DFT results

The Ta interstitial in rock-salt lead(II) selenide (No. 225) was studied in DD-RSH-CAM (remark: this charge state isn't settled), where its nearest-neighbour Ta–Se distance, charge state +5 equals 2.44 Å and its nearest-neighbour Ta–Se distance, charge state +4 equals 2.45 Å.